First-principles data

Compound & Symmetry & System & Functional & Remark & Result \\
\hline
wurtzite GaN in which Be replaces 12.5% of the cations and 4.17% of the N sites are left vacant for charge compensation & - & zero external stress, single Ga42Be6N46 SQS cell, concerted ferroelectric switching via layered hexagonal geometry & r2SCAN+rVV10 & - & average volume per cation in the transition-state structure 21.72 Å^3; axial ratio c/a at the transition state 1.427; calculated E_gap (at the transition state) 1.14 eV \\
the reaction NH2N* → NHN* + H* on Ru(10-11) & - & - & optB88-vdW//rev-vdW-DF2 & not checked against measurements & reaction energy at infinite separation of the adsorbed species -0.67 eV \\
AlIr & Pm-3m & substitutional Pt on the Al sublattice at an anti-phase boundary on (110), 1/2[1-11] translation, with the structure then moved off ideal parallel to the fault plane & RPBE on r2SCAN geometries & not checked against measurements; the reference site may not be converged & ΔE_seg (site adjacent to the fault plane, nearest position, negative = segregation favored) -0.291 eV \\
ion-pair process e⁻ + NbCl5(CO) → [NbCl5]⁻ + [CO]⁺ + e⁻ (gas phase) & - & - & r2SCAN-D4//ωB97X-D3(BJ) & not checked against measurements & 0 K thermochemical limit for the reaction 11.26 eV \\
hydroxylated anatase-phase TiO2(001) at a terminal OH density of 4.7 nm⁻² & - & etch step *Ti + *OH + HF(g) + HF(g) → *Ti-F + HF(g) + H2O(g) (HF turning OH into H2O, with a second HF as the proton's relay), 1.28 nm² surface cell & transition-state theory on r2SCAN+rVV10 & not checked against measurements; the products lie above the transition state & base-10 logarithm of the forward rate constant in s⁻¹ at 25 °C, with the adsorbed state as the initial state 7.4; base-10 logarithm of the forward rate constant in s⁻¹ at 250 °C, with the adsorbed state as the initial state 9.2; base-10 logarithm of the forward rate constant in s⁻¹ at 600 °C, with the adsorbed state as the initial state 10.1 \\
solution-phase oxidation by HO2⁻ of the Ge–Si linkage in GeH2(SiH3)–SiH3 (a cluster mimicking SiGe, with water as solvent) & - & multistep oxidation in 1 M etchant with 6 extra explicit solvent waters & PBE0-D3(BJ)/SMD//B3LYP-D4 & this method missed its lab check; ωB97M-V's barriers for Ge and SiGe are far above those from measured etch rates & Gibbs free energy of activation ΔG‡ at 25 °C for the greatest climb from the reactants or any previously reached minimum 46.1 kJ mol⁻¹; log10(k_Eyring/s⁻¹) per bond at 25 °C with 1 mol/L etchant 4.7 \\
Rh(111) (clean surface) & - & Cl atom (in ClIn; bonded to In) of reacted InCl3 (split into ClIn (on Rh) and 2 × Cl (on Rh)), at a coverage of 1.01/nm² & r2SCAN on r2SCAN+rVV10 geometries & other products may be lower; a charge-transfer final state, so the main line may lie higher & Bader charge of Cl with the core hole (hole charge included) 0.04 e; change in adsorbate Bader electron population from the ground state to the core-hole state (overestimates electron transfer) 0.83 \\
gaseous SiH2(NEtMe) & - & name: (ethylmethylamido)dihydridosilicon & CCSD(T)//ωB97X-D3(BJ) & not checked against measurements & VIE 6.87 eV; AIE 6.16 eV; vertical electron affinity EA_v 0.37 eV; electron affinity (adiabatic) 1.14 eV; anion vertical detachment energy 1.94 eV \\
Cu2O(100) with a bridging OH density of 5.6 nm⁻², as a model of the native oxide on Cu & - & reaction O-H* + MoCl5 → O-MoCl4* + HCl, 1.43 nm² supercell & r2SCAN+rVV10 & this method missed its lab check on barriers; a lower path may exist; an electron probably moves on adsorption; includes a rearrangement of the surface & activation barrier relative to the adsorbed state 0.64 eV \\
Ir(111) (clean surface) & - & C atom (bonded to O and 2 C, and to Ir of the surface; C-O 1.41 Å, C-C 1.44 to 1.50 Å, C-surface Ir 2.17 Å) of intact adsorbed acetylacetone (enol), at a coverage of 0.98/nm² & RPBE ΔSCF on r2SCAN+rVV10 geometries & not checked against measurements & core-level C 1s binding-energy shift (relative to C bonded to O and 2 C in gaseous Hacac, 1.31, 1.38 and 1.49 Å from its heavy neighbours, after adding the adsorbate-free surface's work function) -1.53 eV \\
adsorbed CH3CCHC(CH2)O on Mo(321) & - & - & rev-vdW-DF2 & this method missed its lab check & formation energy referenced to gas-phase CH4, H2O and H2 2.59 eV \\
wurtzite CdSe & - & C-on-Se substitution (C_Se) & DD-RSH-CAM & spin-orbit coupling matters here, and is left out; a charge may not be stable & (-/2-) thermodynamic transition level above the valence band edge 1.89 eV; (-/2-) thermodynamic transition level below the conduction band edge 0.21 eV \\
α-AlF3(01-12) at its fivefold site & - & reaction Al* + 3 F* + 2 SiCl4(g) → Al vacancy + AlFCl2(g) + 2 SiFCl3(g) at a top Al atom (originally bonded to 5 F), 1.92 nm² cell & RPBE//r2SCAN+rVV10 & r2SCAN+rVV10 missed its lab check on which materials etch & ΔE_overall per atom removed 2.72 eV \\
OH-terminated α-cristobalite SiO2(101) bearing 4.9 single Si–OH groups per square nanometer & - & C atom (in C7H10HfN; bonded to 2 H, N and Hf) of the adsorbed product of the step O-Hf(C5H5)(NMe2)2* → O-Hf(C5H5)(NMeCH2)* + HNMe2 (earlier: HfCp(NMe2)3 binds at O-H and loses NMe2 as HNMe2), at a coverage of 0.61/nm² & r2SCAN+rVV10 & the product may have lower forms & shortest C–H bond 1.09 angstrom; largest bonded C–H distance 1.10 angstrom; C–N bond length 1.45 angstrom; C–Hf bond length 2.18 angstrom; height z (z = 0 at the top heavy atom of the adsorbate-free surface) 2.4 angstrom \\
cubic diamond (C) & - & substitutional Be dopant (Be_C), total magnetic moment 2 μB for q = 0 and 1 μB for q = -1 & HSE06 & the spin is unsure & (0/-) thermodynamic transition level above the valence band edge 1.05 eV; (0/-) thermodynamic transition level below the conduction band edge 4.24 eV \\
gas-phase dissociative electron attachment e⁻ + Hhfac → CF3C(OH)CHCO + CF3⁻ & - & parent molecule: hexafluoroacetylacetone (enol) & r2SCAN-D4//ωB97X-D3(BJ) & not checked against measurements & 0 K thermochemical limit for the reaction 2.02 eV \\